Zn$_{3}$S$_{2}$Te [R3m]; PBEsol+D3(BJ); calculated maximum gap around the Fermi energy: 0.438 eV; calculated HOMO-LUMO energy gap ΔE$_{HL}$: 0.438 eV
Pb$_{3}$Hf$_{2}$TiO$_{9}$ [P3m1], neutral Ti antisite on the Hf site (site 1 of 2), 30-atom cell; HSE; calculated maximum gap around the Fermi energy: 3.823 eV; calculated HOMO-LUMO energy gap ΔE$_{HL}$: 3.823 eV